We ran r2SCAN+rVV10 with independent particles and HSE06's gap, at 589 nm on PbICl in P4/nmm, no. 129 (gap: HSE06, wavelength: 589, thickness: 500) and found that its n at 589 nm (for ħω < direct Eg) is 2.72 and its refractive-index anisotropy Δn at 589 nm (when below the direct energy gap) is 0.125.
When NaAs2F7 in Imm2, no. 44 (gap: HSE06, wavelength: 589, thickness: 500) is calculated with r2SCAN+rVV10 with independent particles and HSE06's gap, at 589 nm, the n at 589 nm (for ħω < direct Eg) is 1.61 and the refractive-index anisotropy Δn at 589 nm (when below the direct energy gap) is 0.151.
We ran r2SCAN+D4 with independent particles and HSE06's gap, at 589 nm on GaGe2Br7 in P-1, no. 2 (gap: HSE06, wavelength: 589, thickness: 500) and found that its n at 589 nm (for ħω < direct Eg) is 2.17 and its refractive-index anisotropy Δn at 589 nm (when below the direct energy gap) is 0.076.
When ordered Ba0.5Sr0.5PSe3 in P21, no. 4 (gap: HSE06, wavelength: 589, thickness: 500) is calculated with r2SCAN+rVV10 with independent particles and HSE06's gap, at 589 nm, the n at 589 nm (for ħω < direct Eg) is 2.59 and the refractive-index anisotropy Δn at 589 nm (when below the direct energy gap) is 0.120.
When PtBr4 in I41/a, no. 88 (gap: HSE06, wavelength: 589, thickness: 500) is calculated with r2SCAN+rVV10 with independent particles and HSE06's gap, at 589 nm, the n at 589 nm (for ħω < direct Eg) is 3.52 and the refractive-index anisotropy Δn at 589 nm (when below the direct energy gap) is 0.193.
When ZnIn2S4 in Pc, no. 7 (gap: HSE06, wavelength: 589, thickness: 500) is calculated with r2SCAN+rVV10 with independent particles and HSE06's gap, at 589 nm, the n at 589 nm (for ħω < direct Eg) is 2.49 and the refractive-index anisotropy Δn at 589 nm (when below the direct energy gap) is 0.032.
When Sc(SO4)Br in C2/c, no. 15 (gap: HSE06, wavelength: 589, thickness: 500) is calculated with r2SCAN+rVV10 with independent particles and HSE06's gap, at 589 nm, the n at 589 nm (for ħω < direct Eg) is 1.82 and the refractive-index anisotropy Δn at 589 nm (when below the direct energy gap) is 0.186.